Crystal	Space group	System	Theory	a-axis lattice thermal conductivity of a single 100 nm grain [W/mK]	Grain-interior phonon thermal conductivity parallel to b at 100 nm grain size [W/mK]	κ<sub>L</sub> along c in a single 100 nm grain [W/mK]
Cs<sub>2</sub>La<sub>2</sub>PaSe<sub>6</sub>	C2/m	at 300 K	r2SCAN+rVV10	1.3	1.2	0.73